| Crystal | Space group | System | Functional | Result |
|---|---|---|---|---|
| m-HfO₂ | - | N interstitial adjacent to a Sn substitutional on Hf (Nᵢ–Sn_Hf), q = -1, 3-coordinate O site, point group C1 | RPBE at r2SCAN's lattice | bond length N-O (at the defect) 1.452 Å |
| bixbyite In₂O₃ | - | N substitutional on O (N_O), defect charge +2, C1 point symmetry | HSE06 at r2SCAN's lattice | bond length N-O (at the defect) 1.380 Å |
| beta-Ga₂O₃ | - | N interstitial (Nᵢ), defect charge +2, C1 point symmetry | r2SCAN | bond length N-O (the shortest at the defect) 1.296 Å; net spin moment 1 μB |
| ZnGaInO₄ | No. 10 | N interstitial (Nᵢ), row-ordered Ga/Zn, charge state 0, C1 symmetry (close to Cs) | RPBE at r2SCAN's lattice | bond length N-O (at the defect) 1.352 Å |
| ZrHfO₄ | No. 7 | N substitutional on O (N_O), polar orthorhombic phase, alternating Hf and Zr (001) planes, +1 charge state, 3-fold coordinated O site, C1 symmetry | r2SCAN | bond length N-O (at the defect) 1.544 Å; net spin moment 0 μB |
| quartz (SiO₂) | No. 154 | N substitutional on O adjacent to a Mg substitutional on Si (N_O–Mg_Si), defect charge +2, C1 point symmetry | r2SCAN | bond length N-O (the shortest at the defect) 1.284 Å; net spin moment 1 μB |